We ran r²SCAN ΔSCF on an In atom (neighbours O at 2.03, 2.12, 2.12, 2.25, 2.35 and 2.52 Å; nearest metal In at 3.09 Å) in amorphous InGaZnO_x (In/Ga/Zn molar ratio 5/1/6) (melt-quench model no. 7, without defects) (remark: not checked against measurements; a learned potential made the glass) and found that its core-level In 3d binding-energy shift (relative to its element's mean in the defect-free film) is 0.14 eV.

When the surface reaction SiH3Cl* → SiH2Cl* + H* on CsCl-type RuSi (110), Ru/Si-terminated, carrying 13.4 O per nm² beforehand (supercell area of 0.97 nm²) is calculated with r²SCAN+rVV10//rev-vdW-DF2 (remark: the same calculation in rev-vdW-DF2 missed its lab check on clean surfaces' barriers; the layer has a lower arrangement that the search missed; the surface itself rearranges; counts from the reactant's rearranged layer; may include a further rebuilding of the surface; it binds differently on the clean surface), the energy of the transition state less that on the clean surface, both relative to the gas is 2.64 eV.